Q: What does DFT (r2SCAN) give for As4PSn5 (I4/mmm, #139)?
A: The volume per atom is 23.3 Å³/atom.

Task: estimate the r²SCAN+rVV10 result for Dy2K2NpSe6 (C2/m, #12).
Answer: total magnetic moment without the 4f contribution 0.00 μB per formula unit

Q: What does DFT (r2SCAN) give for double perovskite La2LiNbO6?
A: The E(VB) − E(VB−1) is 0.00 eV.

Q: What does r²SCAN+rVV10 give for As2CuK4Na (P6_3/mmc, #194)?
A: The avg. Bader vol. (K) is 25.0 Å^3, the avg. Bader vol. (Na) is 13.4 Å^3, the avg. Bader vol. (Cu) is 30.4 Å^3 and the avg. Bader vol. (As) is 52.8 Å^3.